First-principles data

| Crystal | Space group | System | Functional | Remark | Result |
|---|---|---|---|---|---|
| SbNbO4 | Cmmm, orthorhombic | P = 8 GPa | DFT-PBEsol | doubtful | lowest ω_opt(Γ) (< 0 if imaginary) -162.4 cm^-1 |
| NbTiO4 | Cmmm, orthorhombic | - | DFT-PBE | - | ρ 4.997 g/cm^3; average nearest-neighbour interatomic distance 2.003 Å; lattice parameter a 6.683 Å; unit cell dimension b 6.825 Å; c lattice constant 2.984 Å; ⟨d⟩ from the Nb site to its 6 NNs 2.040 Å |
| ZrSnSe4 | - | 2D sheet, +4.8% in-plane uniaxial strain perpendicular to the shortest lattice vector, other dimensions fixed | DFT-PBEsol | - | workfunction 5.85 eV |
| La2CCl | R-3m | - | DFT (r2SCAN) | - | calculated energy band gap 0.00 eV |